DFT results

Calculations on EtNH2 adsorbed on β-Si3N4(0001) with 6.0 NH2 and 6.0 NH per nm² (molecular adsorbate, areal density 0.67 nm⁻²) with r2SCAN+rVV10 yield a shortest nonbonded H···N distance between adsorbate H and surface N of 2.46 Å.